revPBE+D3(BJ) run on Ca3Hg3AsP2 [P-6, no. 174] (remark: doubtful: it includes the strain energy of another functional's geometry) finished: heat of formation = -0.62 eV atom⁻¹
DFT (PBEsol) run on Pb2SSe [R-3m, no. 166], neutral sulfur monovacancy, calculated in a cell of 28 atoms finished: mean outward displacement of first-shell atoms from the defect site = -0.056 Å, largest displacement magnitude among host-lattice atoms = 0.063 Å